Computed values

BaPdBiO6 (P312)
functional: HSE
remark: without LO-TO splitting
highest phonon wavenumber at q = 0 (without LO–TO splitting): 657 cm-1

MgRhPtAu (Pmmm)
functional: PET-MAD-S 1.6 (machine-learned potential)
remark: without LO-TO splitting
highest phonon wavenumber at q = 0 (without LO–TO splitting): 274 cm-1

ordered PbGe0.5Sn0.5 (P3m1), biaxially strained by -0.8% in the (0001) plane
functional: GGA-PBEsol
remark: without LO-TO splitting
highest phonon wavenumber at q = 0 (without LO–TO splitting): 177 cm-1

MgPb2SnS4 (P2/m), +1.2% uniaxial strain along [100]
functional: r²SCAN
remark: without LO-TO splitting
highest phonon wavenumber at q = 0 (without LO–TO splitting): 248 cm-1

Y2Ir2Cu (Immm), -1.5% uniaxial strain along [010]
functional: HSE
remark: without LO-TO splitting
highest phonon wavenumber at q = 0 (without LO–TO splitting): 207 cm-1

MgAg2Cu (I4/mmm), -1.2% biaxial strain in the (110) plane
functional: GGA-PBEsol
remark: without LO-TO splitting
highest phonon wavenumber at q = 0 (without LO–TO splitting): 277 cm-1

L12 Pt3In (Pm-3m), +0.75% uniaxial strain along [111]
functional: GGA-PBEsol
remark: without LO-TO splitting
highest phonon wavenumber at q = 0 (without LO–TO splitting): 186 cm-1

BaCu2S2 (I4_1/amd), biaxially strained by -1% in the (001) plane
functional: GGA-PBEsol
remark: without LO-TO splitting
highest phonon wavenumber at q = 0 (without LO–TO splitting): 401 cm-1

Cs3KAuI2Cl (Pm), on the lattice of Cs3RbAuI2Cl
functional: r²SCAN
remark: without LO-TO splitting
highest phonon wavenumber at q = 0 (without LO–TO splitting): 110 cm-1

SrCdSn (P63mc)
functional: PET-OMat-S (machine-learned potential)
remark: without LO-TO splitting
highest phonon wavenumber at q = 0 (without LO–TO splitting): 140 cm-1

HfSnO4 (Cmmm), under 2.5 GPa pressure
functional: GGA-PBEsol
remark: without LO-TO splitting
highest phonon wavenumber at q = 0 (without LO–TO splitting): 774 cm-1

ScRhNiHg (F-43m)
functional: HSEsol
remark: without LO-TO splitting
highest phonon wavenumber at q = 0 (without LO–TO splitting): 219 cm-1

TiAlGe (P-62m)
functional: PET-OMat-S (machine-learned potential)
remark: without LO-TO splitting
highest phonon wavenumber at q = 0 (without LO–TO splitting): 331 cm-1

L12 Fe3Pt (Pm-3m), biaxially strained by +3% in the (111) plane
functional: GGA-PBEsol
remark: without LO-TO splitting
highest phonon wavenumber at q = 0 (without LO–TO splitting): 282 cm-1

Rb4Ta3NbO12 (Im-3m), lattice parameters set to K4Ta3NbO12 values
functional: GGA-PBEsol
remark: without LO-TO splitting
highest phonon wavenumber at q = 0 (without LO–TO splitting): 874 cm-1

CsAg2Cl3 (Immm)
functional: HSE
remark: without LO-TO splitting
highest phonon wavenumber at q = 0 (without LO–TO splitting): 208 cm-1

Ga5As4Sb (R3m), at 3 GPa
functional: GGA-PBEsol
remark: without LO-TO splitting
highest phonon wavenumber at q = 0 (without LO–TO splitting): 277 cm-1

BaPbF2Br2 (P4mm)
functional: GGA-PBEsol
remark: without LO-TO splitting
highest phonon wavenumber at q = 0 (without LO–TO splitting): 263 cm-1

Co3Si (P6_3/mmc), [0001] axis strained by +2.4%, remaining dimensions unchanged
functional: GGA-PBEsol
remark: without LO-TO splitting
highest phonon wavenumber at q = 0 (without LO–TO splitting): 348 cm-1

NaGeP (P3m1)
functional: GGA-PBEsol
remark: doubtful; without LO-TO splitting
highest phonon wavenumber at q = 0 (without LO–TO splitting): 362 cm-1

VFe2Cu (I-4m2)
functional: r²SCAN
remark: doubtful; without LO-TO splitting
highest phonon wavenumber at q = 0 (without LO–TO splitting): 292 cm-1

SrZrAs2O8 (C2/m)
functional: HSE
remark: without LO-TO splitting
highest phonon wavenumber at q = 0 (without LO–TO splitting): 970 cm-1

pseudobrookite Sc2TiO5
functional: rigid-ion Morse (force field)
remark: without LO-TO splitting
highest phonon wavenumber at q = 0 (without LO–TO splitting): 871 cm-1

SnSiO4 (Pmn21)
functional: r²SCAN
remark: without LO-TO splitting
highest phonon wavenumber at q = 0 (without LO–TO splitting): 892 cm-1